Computed values

* gas-phase reaction Ti(SiH3)(NMe2)3 → Ti(SiH3)(NMe2)2 + NMe2: r2SCAN-D4//PBE0-D3(BJ) (remark: not checked against measurements) DH_298 (bond dissociation enthalpy) 349.1 kJ mol⁻¹
* the reaction RuO(hfac)* → RuO* + hfac* on Ru(0001), hfac: hexafluoroacetylacetonate: rev-vdW-DF2 (remark: this method missed its lab check) activation energy from the adsorbed reactant 0.71 eV
* the gas-phase dissociative electron attachment e⁻ + BCl2(NEtMe) → BCl2 + NEtMe⁻: PBE0-D3(BJ)//ωB97X-D3(BJ) (remark: not checked against measurements) Eth (thermochemical, 0 K) 4.67 eV
* Hf-substituted perovskite BaTiO3 (7 Hf on Ti sites per 8 formula units), one quasi-random supercell, stress: none, space group: P4/m, pseudocubic axes: a ≤ b ≤ c: PBEsol (remark: the same calculation in PBEsol on the r2SCAN+rVV10 structure missed its lab check; its symmetry isn't settled) electronic contribution to the permittivity along a 4.92, ε^∞_bb 4.92, high-frequency relative permittivity parallel to the c axis 4.93
* clean Cu(111) surface, reaction FC6H4NH2 → C6H5FN* + H* (by C-H scission), cell footprint 0.88 nm²: r2SCAN+rVV10 (remark: this method missed its lab check on barriers) ETS − EIS, with the adsorbed state as initial state (IS) 1.46 eV, transition-state level, with the zero of energy at the separated reactants 0.28 eV
* zinc monoxide (ZnO), carbon on the oxygen site (CO), charge +1, spin 3/2, about C3v symmetry, nucleus: Zn with 3 O at 1.93 to 1.94 Å and 1 C at 2.14 Å, 2.14 Å from the atom with the most spin, mean of 3 alike: HSE06 (remark: this charge is never the stable one; the isotropic part lacks core polarization) isotropic hyperfine coupling constant of ⁶⁷Zn -0.48 MHz, ⁶⁷Zn anisotropic hyperfine constant b (A∥ = a + 2b) 4.32 MHz
* SiO2 on Si0.75Ge0.25(001) strained to Si, Si atom (bonded to 3 O at 1.64 to 1.65 Å and 1 Si at 2.62 Å; 1.3 Å from the defect's centre; 3.1 Å into the amorphous SiO2 from the interface) at an O vacancy (charge 0; 3.0 Å into the amorphous SiO2 from the interface) in a stack: r2SCAN ΔSCF on HSE06 geometries (remark: atoms' shifts narrowly missed their lab check; one small model of the interface; the alloy is an ordered stand-in; a final state kept from drawing electrons into an empty level; the frozen core made Si's shifts 12% too large in test molecules; includes this model's interface dipole) Si 2p CLS vs. the mean BE in the defect-free Si0.75Ge0.25 interior 3.72 eV
* [SnCl2(H2O)4]2+ cation in aqueous media, six-coordinate octahedral, total spin 0: B3LYP-D4/C-PCM with no outer waters highest harmonic frequency 3743 cm^-1
* Hf0.5Zr0.5O2 (polar orthorhombic Pca2₁) doped with Sc on 6.25% of the cation sublattice and charge-balanced by vacancies on 1.56% of O sites, film orientation (111), +3% biaxial strain, Hf15Zr15Sc2O63 simulation cell, one quasi-random structure: r2SCAN+rVV10 effective CN of Sc 5.8, average bond length of Sc 2.138 Å, effective CN of Hf 6.5, average bond length of Hf 2.140 Å, effective CN of Zr 6.4, average bond length of Zr 2.148 Å
* gaseous SnMe4, name: tetramethyltin: ωB97M-V//ωB97X-D3(BJ) (remark: not checked against measurements) vertical ionization energy 9.66 eV, adiabatic ionization energy 8.62 eV
* amorphous Al2O3 film between (110)-oriented tungsten electrodes, Al atom (bonded to 5 O at 1.79 to 1.99 Å; 3.9 Å into the amorphous Al2O3 from the electrode's outer plane) in a stack: LAK ΔSCF on r2SCAN geometries (remark: atoms' shifts narrowly missed their lab check; one small model of the interface; the stack has a lower, rebuilt form; the shift's zero is unsure by a few tenths of an eV; the frozen core made Al's shifts 12% off in test molecules) ΔBE(Al 2p) vs. the mean in amorphous Al2O3 at 3–5.5 Å from the metal -0.32 eV
* cubic boron monoarsenide, carbon on the arsenic site (CAs), q = -1, defect density 1×10²⁰ cm⁻³, without phonon-carrier scattering: HSE06 (partly with r2SCAN force constants) + T-matrix and Boltzmann transport (remark: the same calculation in r2SCAN missed its lab check on dopants that give free carriers; from a small supercell, whose images affect the defect strongly) κ_lat at 300 K with the defects modeled as pure mass disorder 241 W m-1 K-1, κ_lat at 300 K with the defect modeled as a pure force-constant perturbation 375 W m-1 K-1
* Mn5Si3-type Zr5Si3, structure optimized with r2SCAN: PBEsol vF (Fermi-surface average) 3.86 ×10⁵ m/s
* gaseous SnPhCl3, name: trichloro(phenyl)tin: binary-encounter-Bethe (BEB) theory on Hartree-Fock orbitals with an ωB97M-V threshold (remark: not checked against measurements) total ionisation cross section σ_ion for 70 eV electrons 23.7 Å², total ionisation cross section σ_ion for 100 eV electrons 22.9 Å², total ionisation cross section σ_ion for 200 eV electrons 17.9 Å², total ionisation cross section σ_ion for 500 eV electrons 10.4 Å², total ionisation cross section σ_ion for 1000 eV electrons 6.24 Å²
* C–N bond scission in CN* to give C* and N* on Mo(110) at a precoverage of 10.7 O/nm², 1.12 nm² of surface per periodic cell: r2SCAN+rVV10//rev-vdW-DF2 (remark: the same calculation in rev-vdW-DF2 missed its lab check on clean surfaces' barriers; the layer has a lower arrangement that the search missed; the barrier may be far too high, as the path may not begin at the reactant's lowest pose; the surface itself rearranges; the layer rearranges into a higher form than its reference, and a lower one may exist) activation energy from the adsorbed reactant 1.59 eV, ETS(covered) − ETS(clean), both relative to the gas phase 0.88 eV
* bixbyite diindium trioxide (Ia-3, #206), lanthanum on the indium site (LaIn), 1 × 10²⁰ cm⁻³ neutral defects on C2 indium sites: PBEsol (partly with r2SCAN force constants) + T-matrix and Boltzmann transport (remark: the same calculation in r2SCAN missed its lab check) κph at T = 200 K 18.3 W m-1 K-1, κph at T = 400 K 8.44 W m-1 K-1, κph at T = 600 K 5.75 W m-1 K-1
* AlSb (F-43m), Cr on Al's site: HSE06 (remark: this method missed its lab check on levels) zero-phonon line energy E_ZPL for capture of an electron by the defect with charge 0 1.21 eV, Franck–Condon shift for electron capture at charge 0 0.15 eV, average vibrational quantum for electron capture by a centre of charge 0 28 meV, lower limit of the Huang-Rhys parameter for electron capture at q = 0 5.2, classical barrier for nonradiative electron capture in the 0 charge state 1.92 eV, emission peak energy for radiative electron capture in charge state 0 1.06 eV
* one Cl atom replacing one O atom in a-InGaZnO4 cooled at a rate of 3 K ps⁻¹, O site originally coordinated by Ga (1.84 Å) and two In (2.06 and 2.12 Å): HSE06 (remark: a learned potential made the glass; not checked against measurements; one site in one model) reaction energy for filling the oxygen vacancy with ½Cl2 (charge state 0 → +1, Fermi level at the CBM, negative if favorable) -1.24 eV, reaction energy for filling the oxygen vacancy with ½Cl2 (charge state +2 → +1, Fermi level at the CBM, negative if favorable) -1.37 eV
* (101) surface of α-cristobalite SiO2 with a single-silanol density of 4.9 nm⁻², etch step (*O)3SiF + SF4(g) → (*O)2SiF2 + *OSF3 (SF4 breaking the Si-O back bond), computational cell spanning 1.63 nm² in the surface plane: rev-vdW-DF2//r2SCAN+rVV10 (remark: not checked against measurements) initial-state adsorption energy Ead (negative for binding) -0.52 eV, E_rxn (product minus isolated reactants) 0.65 eV
* GaAl7N8 (Cm, #8), germanium on the gallium site (GeGa), chemically ordered alloy: r2SCAN (remark: this charge state isn't settled) d_min(Ge–N), q = 0 1.98 Å, Ge off-site displacement, q = 0 0.14 Å, d_min(Ge–N), q = -1 2.01 Å, Ge off-site displacement, q = -1 0.02 Å
* SiC (F-43m), slip by 1/2[1-10] on (111), in the shuffle set, under 2% compressive biaxial strain in the plane: PBEsol on r2SCAN geometries (remark: not checked against measurements) unstable stacking energy, atoms relaxed only perpendicular to the fault plane 3629 mJ/m²
* (111) generalized stacking fault at the midpoint of the 1/6[11-2] shear in an fcc Ag0.75Zn0.25 random solid solution, no solute enrichment or depletion: PBEsol on r2SCAN geometries (remark: not checked against measurements) generalized stacking fault energy 87.6 mJ/m²
* hydroxyl-covered (0001) face of alpha-Al2O3 with 15.3 bridged OH groups/nm², band of the C-H stretch of CH bonded to two C and Hf (the higher in wavenumber of 2 such; 4 modes per cell) at the reacting site after the step O-H* + Hf(MeCp)2Me(OMe) → O-Hf(MeCp)2(OMe)* + CH4, cell covering 1.4 square nanometres: rev-vdW-DF2 (remark: such values missed their lab check in r2SCAN+rVV10; the product may have lower forms) intensity-weighted band centre (harmonic) 3137 cm^-1
* germanium (Ge), gold interstitial (Au_{i}), in the q = +1 charge state: r2SCAN + T-matrix (remark: not checked against measurements; rough, as an atom is too loosely held to be harmonic) phonon frequency at the scattering resonance 1.0 THz